| Formula | Symmetry | Case | Method | Remark | Result |
|---|---|---|---|---|---|
| near-interface Ge dangling bond (back bonds: 2 Ge, 1 O) in HfO2 on Ge(001) | - | 0.4 Å into the Ge from interface 2, the lower (001) face of Ge against HfO2, total charge 0, reaction: Ge• + H2O → Ge-OH + H | LC-ωPBE | one path at one site in one model; the released atom ends up bonded, not free; may include a change elsewhere in the stack; the climb out of an intermediate well exceeds this barrier; more than one step, with one saddle converged; not checked against measurements | activation energy of the reverse reaction 0.47 eV |
| Sn_Al substitution at the Σ3 (111)[1-10] STGB in CsCl-type NiAl | - | 1.76 at/nm² of solute | r2SCAN + Landauer transport | this method missed its lab check on pure metals' clean boundaries; may not be converged | impurity-induced excess boundary resistance (resistance × area) 0.004 fΩ m²; RA 0.703 fΩ m²; average electron reflection coefficient 43.2 %; G/A (Landauer) 0.6139 ×10¹⁵ S/m² |
| carbon-doped t-ZrO2 (P42/nmc), anion-site dopant fraction 3.12%, compensating oxygen-vacancy fraction 3.12% of O sites | - | unstrained Zr32C2O60 supercell | r2SCAN+rVV10 | - | cell volume normalized per cation site 33.52 Å^3 |
| clean Ru(0001) | - | band of the symmetric stretch of H bonded to Ru and Si (mixed with the antisymmetric stretch of H bonded to Ru and Si; 2 modes per cell) at the reacting site after the step SiH3(NiPr2) → SiH3* + NiPr2*, 1.0 nm² surface cell | r2SCAN+rVV10 | such values missed their lab check in r2SCAN+rVV10; the product may have lower forms | intensity-weighted mean harmonic frequency 1725 cm^-1; harmonic wavenumber with deuterium substituted for hydrogen 1226 cm^-1 |
| oxidation of the Si–Ge bond in Si(GeH3)2(OH)-GeH3 (a cluster model of SiGe) by aqueous H2O2 in the presence of HF | - | 1 mol dm⁻³ preassociated etchant, 3 further water molecules treated explicitly, oxidation in more than one elementary step | ωB97M-V/C-PCM//B3LYP-D4 | this method missed its lab check | free energy of the pre-reaction complex with respect to the isolated reactants at 25 °C 24.1 kJ/mol; G_rel of the 1st TS (Si–O formation with 2-fold H transfer, 25 °C, separated reactants as reference) 99.8 kJ/mol; Gibbs free energy of the intermediate (adduct) relative to the separated reactants at 25 °C 46.4 kJ/mol; G(product complex) − G(separated reactants) at 25 °C -424.2 kJ/mol |
| amorphous 3:2:1 indium-gallium-zinc oxide | - | O atom (of a hydroxyl; neighbours Ga at 1.92 Å (which has 4 O), In at 2.17 Å (6 O), In at 2.46 Å (6 O); H at 0.998 Å; 1.0 Å from the defect) at interstitial H (charge +1; as a hydroxyl; nearest metals Ga at 2.5 Å, In at 2.6 Å, Ga at 2.6 Å, In at 2.7 Å and In at 2.8 Å) | LAK on r2SCAN geometries | such values missed their lab check; a learned potential made the glass | oxygen-17 quadrupolar coupling C_Q -4.68 MHz; EFG tensor asymmetry 0.38 |
| hydroxylated monoclinic ZrO2(-111), with 4.5 bridging OH per nm² | - | reaction O-Zr(OtBu)3* + H2O → O-Zr(OH)(OtBu)2* + tBuOH (co-reactant's ligand exchange; following O-H* + Zr(OtBu)4 → O-Zr(OtBu)3* + tBuOH; the grafted Zr is bonded to two O of the surface), 1.33 nm² cell | r2SCAN+rVV10 | - | saddle-point distance R(H···O) of the bond formed in the reaction 1.09 Å; saddle-point distance R(Zr···O) of the bond formed in the reaction 2.71 Å; TS bond length of the scissile O-H bond 1.34 Å; transition-state Zr-O bond length, shorter of the two bonds broken 2.15 Å; transition-state Zr-O bond length, longer of the two bonds broken 4.07 Å |
| non-crystalline Al3O3N | - | reaction Al-O + H2 → Al-H + H-O of one molecule with one Al-O bond, one typical 1.79 Å Al–O bond, bonded neighbours: 2 O and 2 N for the target Al, 3 Al for the outgoing O, whose back-bonds lie at 119° and 139° to the bond | r2SCAN+rVV10 | a learned potential made the glass | ZPE correction to the energy of the unreacted molecule next to the bond (relative to the free gas and bare glass) 0.24 eV |
| aluminum nitride | - | Al antisite on the N site (AlN), total magnetization (μB): 0 for q = +4, 1 for q = +3 | HSE06 hybrid DFT | the same atoms are lower as another defect; one charge is never the lowest (negative U); an unsure charge correction; one vibration describes it poorly; such values missed their lab check | S (q = +4, from the q = +3 geometry) 42; effective phonon energy ħΩ in charge state +4, along the +4/+3 configuration coordinate 31 meV; S (q = +3, from the q = +4 geometry) 43; effective phonon energy ħΩ in charge state +3, along the +4/+3 configuration coordinate 23 meV; emission bandwidth at 0 K for electron capture by a center of charge +4 0.42 eV; emission linewidth at 0 K for hole capture by the +3 charge state 0.43 eV |
| interstitially incorporated Pt in amorphous Al2O3 | - | total charge +3, EF halfway between the band edges, sample mean over cells with the metal at each cell's lowest-energy site | r2SCAN+rVV10 on r2SCAN geometries | not checked against measurements; a learned potential made the glass | insertion energy relative to bulk Pt 6.19 eV; solution energy relative to a free Pt atom 0.08 eV |
| ordered Hf0.5Zr0.5O2 | Pc, #7 | pair made of a La-on-Zr substitution and a Ti-on-Hf substitution (LaZr–TiHf), polar orthorhombic phase, Hf and Zr in alternate (001) planes, charge 0, spin 1/2, about C1 symmetry, nucleus: La with 8 O at 2.31 to 2.82 Å, part of the defect, 4.44 Å from the atom with the most spin | r2SCAN on HSE06 geometries | a lower, rearranged state exists; the isotropic part lacks core polarization | A_iso(¹³⁹La) 72.5 MHz; anisotropic HF constant b of ¹³⁹La (defined by A∥ = a + 2b) 28.7 MHz |
| amorphous 2:1:3 indium-gallium-zinc oxide | - | O atom (of a hydroxyl; neighbours In at 2.20 Å (which has 6 O), In at 2.20 Å (5 O), In at 2.48 Å (4 O); H at 0.967 Å; 0.97 Å from the defect) at interstitial H (charge -1; as a hydroxyl; nearest metals In at 2.5 Å, In at 2.5 Å, Zn at 2.9 Å, In at 2.9 Å and Zn at 3.0 Å) | HSE06 ΔSCF on r2SCAN geometries | a learned potential made the glass; metals trap two of the electrons, and in HSE06 such forms are almost never as stable as charge +1; includes a lasting rearrangement of the glass; without the cell's charged background, about 0.2 eV higher per unit of positive charge | O 1s core-level binding energy shift relative to the O average in the defect-free film 1.43 eV |
| baddeleyite-type hafnium dioxide | - | pair made of an In-on-Hf substitution and a Nb-on-Hf substitution (InHf–NbHf), charge -1, spin 1/2, about C1 symmetry, nucleus: Hf with 7 O at 2.03 to 2.25 Å, 3.42 Å from the atom with the most spin | DD-PBE0 on HSE06 geometries | - | atomic spin population (Voronoi partitioning) 0.007 electrons |
| adsorbed SiH3N(CH3)2 on the silicon-terminated (111) surface of CoSi2 already bearing 3.6 CO per square nanometer | - | supercell area of 1.12 nm² | optB88-vdW//rev-vdW-DF2 | the same calculation in rev-vdW-DF2 missed its lab check on clean surfaces | adsorbate binding energy (negative = attractive) -1.09 eV; change in adsorption energy relative to the clean surface (positive = weaker binding) -0.06 eV |
| rutile stannic oxide | - | Mg-on-Sn substitution (MgSn), total magnetization (μB): 1 for q = -1, 0 for q = -2 | HSE06 hybrid DFT | such values missed their lab check | E(q = -1, Req of q = -2) − E(q = -1, Req of q = -1) 0.78 eV; S (q = -1, from the q = -2 geometry) 22; effective phonon energy ħΩ in charge state -1, along the -1/-2 configuration coordinate 27 meV; E(q = -2, Req of q = -1) − E(q = -2, Req of q = -2) 1.29 eV; S (q = -2, from the q = -1 geometry) 34; effective phonon energy ħΩ in charge state -2, along the -1/-2 configuration coordinate 33 meV |
| InGaZnO4 (amorphous, quench rate = 270 K/ps) | - | O atom (neighbours Ga at 1.82 Å (which has 4 O), Ga at 1.94 Å (5 O), Zn at 1.99 Å (4 O)), pristine structure from quench run 8, 1 eV line broadening, absolute energy scale set by the measured peak of ZnO | LAK with a full core hole on r2SCAN geometries | not checked against measurements; a learned potential made the glass | σ_peak (O K-edge absorption, 1st of 4 peaks) 1.10 Mb; σ_abs at O K-edge peak 2 of 4 0.63 Mb; maximum cross-section of the 3rd of 4 peaks in the O K-edge absorption spectrum 0.57 Mb; absolute height of the 4th of 4 oxygen K-edge XAS peaks 0.65 Mb |
| alpha-aluminium oxide | - | pair made of a C-on-Al substitution and a La-on-Al substitution (CAl–LaAl), ground-state configuration in each charge state | HSE06 hybrid DFT | the supercell may bias an open shell's anisotropy; not checked against measurements | Fermi level above EV at which the stable charge state changes between +2 and +1, for a hydrostatic volume change of -1.5% 1.148 eV; Fermi level above EV at which the stable charge state changes between +2 and +1, for a hydrostatic volume change of +1.5% 1.117 eV; (+2/+1) charge transition level above the VBM at -2% biaxial strain in the (001) plane 1.210 eV; (+2/+1) charge transition level above the VBM at +2% biaxial strain in the (001) plane 0.858 eV; ε(+2/+1) − E_VBM for the lowest-energy orientation under [100] uniaxial stress at -1% strain 1.181 eV; ε(+2/+1) − E_VBM for the lowest-energy orientation under [100] uniaxial stress at +1% strain 1.081 eV |
| 4H-silicon carbide | P63mc, #186 | pair made of a Ge-on-Si substitution and a Ti-on-Si substitution (GeSi–TiSi), at the h site of Si and the k site of Si, spin moment 0 μB in charge state 0 and 1 μB in charge state -1 | DD-r2SCAN + one-dimensional multiphonon theory with HSE06 coupling | the pair isn't bound at some charges; such values missed their lab check badly, and real capture can be far faster | direct NMP electron capture cross section, 300 K, charge state 0 9.4e-17 cm² |
| C | Fd-3m | N on C's site, net spin 1 μB at charge 0 and 0 μB at charge -1 | DD-r2SCAN | such barriers missed their lab check, and real ones can be far lower | Marcus barrier for electron capture in charge state 0 0.16 eV |
| gas-phase abstraction Sc(Me-amd)Cp2 + OH → Sc(CH3NC(CH2)NCH3)Cp2 + H2O | - | Me-amd: N,N'-dimethylacetamidinate | ωB97X-D3(BJ) | - | activation entropy at 298 K and 1 bar relative to the separated reactants on the doublet surface -154.4 J/(mol K); ZPE correction to the doublet barrier height measured from the isolated reactants -4.1 kJ/mol |
| hydroxylated α-cristobalite SiO2(101) (single silanols, 4.9 OH/nm²) | - | band of the Si-O stretch of OH bonded to Si (mixed with the bend of OH bonded to Si; motion of the slab's own bonds; the higher in wavenumber of 2 such; one mode per cell) at the reacting site before the step O-SiMe3* + SiH(NMe2)3 → O-SiH(NMe2)2* + SiMe3(NMe2) (earlier: SiMe3(NMe2) binds at O-H and loses NMe2 as HNMe2), 1.6 nm² surface cell | rev-vdW-DF2 | such values missed their lab check in r2SCAN+rVV10 | harmonic frequency 928 cm^-1 |
| F-decorated V_O near the interface between amorphous Al2O3 and the (-201) face of β-Ga2O3 | - | a-Al2O3 side of interface 2, d = 0.7 Å | HSE06 hybrid DFT | one site in one model; shallow levels aren't counted | stable charge across the gap of β-Ga2O3 1 e |
| molybdenum phosphide | P-6m2, #187 | Pd interstitial (Pd_i) | optB86b-vdW on r2SCAN geometries | not checked against measurements | heat of solution of Pd from bulk palladium 5.00 eV |
| Si(100)-(2×1) surface with every surface dimer terminated by one Cl per atom | - | etch step F(g) → F (on its neighbour Si), with the surface's Si-Si (the named bond) parted (the first reaction of F• near the Si-Si dimer bond of (*Si)2(*SiCl)SiCl), 1.18 nm² supercell | RPBE//r2SCAN+rVV10 | r2SCAN+rVV10 missed its lab check on barriers; a barrierless path may exist; a lower path may exist; another bond may react more easily; its electronic state is in doubt; semilocal DFT tends to lower or remove radicals' barriers; the etchant has already bound at the start; the saddle covers only part of the step; the saddle may be that of another motion | Ea,rev 1.00 eV |
| beta-silicon nitride | P63/m, #176 | pair made of a P-on-Si substitution and the O interstitial (P_Si–O_i), N↑ − N↓ equivalent to 1 μB at q = -2 and 0 μB at q = -3, higher-lying local minimum at q = -2 | HSE06 hybrid DFT | it has rearranged away from the named sites; one charge is never the lowest (negative U) | transition level ε(3-/2-) measured from the VBM 3.15 eV; transition level ε(3-/2-) measured down from the CBM 2.61 eV |
| gallium(III) arsenide | - | Ir-on-Ga substitution (IrGa), 1 × 10²⁰ cm⁻³ defects in the +1 charge state, 1 unpaired electron each, excluding scattering by free carriers | PBEsol (partly with r2SCAN force constants) + T-matrix and Boltzmann transport | the same calculation in r2SCAN missed its lab check on dopants that give free carriers; the defect's scattering is probably a little low; leaves out scattering by the defect's spin or reorientation; rough, as its electronic state depends on the k-points | ⟨τph-def⁻¹⟩ at 0.5 THz (IFC perturbation only) 0.60 ns⁻¹; ⟨τph-def⁻¹⟩ at 1 THz (IFC perturbation only) 34 ns⁻¹; ⟨τph-def⁻¹⟩ at 1.5 THz (IFC perturbation only) 110 ns⁻¹; ⟨τph-def⁻¹⟩ at 2 THz (IFC perturbation only) 50 ns⁻¹; ⟨τph-def⁻¹⟩ at 3 THz (IFC perturbation only) 48 ns⁻¹; ⟨τph-def⁻¹⟩ at 4 THz (IFC perturbation only) 11 ns⁻¹ |
| the reaction N(CH3)2* → CH3NCH2* + H* on Al/Cu-terminated η2-CuAl(001) (axes b < c < a) | - | - | harmonic transition-state theory on optB88-vdW//rev-vdW-DF2 | the same calculation in rev-vdW-DF2 missed its lab check on barriers; the barrier may be too low, as DFT didn't follow the whole path | log10 of the rate constant of the forward reaction in s⁻¹ at 200 °C 5.7; log10 of the rate constant of the forward reaction in s⁻¹ at 300 °C 7.0; log10 of the rate constant of the forward reaction in s⁻¹ at 400 °C 7.9; 300 °C reverse rate constant per site at unit coverages, log10(k/s⁻¹) 6.3 |
| the reactant complex of the gas-phase insertion NiCl2 + SiF2 → Ni(SiClF2)Cl | - | triplet | ωB97M-V//ωB97X-D3(BJ) | not checked against measurements | H_rel (298 K, separated reactants as zero) -65.2 kJ/mol |
| NH3* + F* → NH2* + HF* over the Al/Cu-terminated (101) face of theta-CuAl2 | - | - | rev-vdW-DF2 | not checked against measurements | reaction energy E_rxn, non-interacting separate adsorbates 1.20 eV |
| amorphous Ga-Zn oxide (Ga:Zn = 1:2) | - | O atom (bonded to 2 Ga and 1 Zn; 2.98 Å from the defect) at an O vacancy with one H 4.0 Å away (charge -1; as H on metal; the missing O was bonded to 1 Ga and 2 Zn; the metals nearest to the vacant site are Zn at 1.4 Å, Zn at 1.7 Å, Ga at 2.1 Å, Ga at 3.1 Å and Zn at 3.2 Å) | r2SCAN meta-GGA | not checked against measurements; a learned potential made the glass; metals trap two of the electrons, and in HSE06 such forms are almost never as stable as charge +1; without the cell's charged background, about 0.2 eV higher per unit of positive charge; with the core hole its sign may differ | initial-state chemical shift of the O 1s binding energy from its mean in the defect-free film 0.07 eV; defect-induced initial-state shift in the O 1s binding energy of the same atom 0.11 eV |
| an In dangling bond (backed by two P and one O) near the interface of HfO2 on In-terminated InP(001) | - | 1.0 Å into the InP from interface 2, the lower cation-terminated (001) face of InP against HfO2 | r2SCAN meta-GGA | one site in one model; shallow levels aren't counted | stable charge state q for EF anywhere in the InP band gap 1 e |
| amorphous gallium zinc oxide with an atomic Ga:Zn ratio of 1:5 | - | Zn atom (neighbours O at 1.92, 1.94, 1.98 and 2.21 Å; nearest metal Zn at 2.82 Å; 5.4 Å from the defect) at an O vacancy holding one H (charge 0; as H on metal; the missing O was bonded to 4 Zn; nearest metals Zn at 1.9 Å, Zn at 2.0 Å, Zn at 2.1 Å, Zn at 2.4 Å and Zn at 3.6 Å) | r2SCAN meta-GGA | not checked against measurements; a learned potential made the glass; the isotropic part lacks core polarization; this form is never the stable one in HSE06 | isotropic ⁶⁷Zn hyperfine coupling constant 12.6 MHz; ⁶⁷Zn hyperfine tensor eigenvalue closest to zero 11.9 MHz; intermediate-magnitude principal value of the ⁶⁷Zn hyperfine tensor 12.1 MHz; principal ⁶⁷Zn hyperfine coupling constant of largest magnitude 13.9 MHz |